DFT results

We ran DFT (r2SCAN) on Y4AuZn2Al in R-3m and found that its enthalpy of formation is -0.5 eV/atom.
We ran DFT (r2SCAN) on ScPdAgIn in F-43m and found that its enthalpy of formation is -0.6 eV/atom.